DFT results

a TiAl<sub>4</sub>(100) slab [C2/m] (7.2 Å thin film) was studied in r2SCAN+rVV10, where its electron work function equals 4.5 eV.